Li2TiTeO6 (Pnn2, orthorhombic); r2SCAN; rigidity modulus 62 GPa; Young's modulus E 156 GPa
KMnSbO4 (P4/nmm, tetragonal); r2SCAN+U; formation energy per atom -1.8 eV atom⁻¹